Crystal & Space group & Case & Theory & Electron affinity [eV] \\
\hline
(100) tetragonal Ba3Cu3Sc4O12 surface & I4/mcm & top layer 2 O, then Cu, from the bulk band edges & r²SCAN & 4.45 \\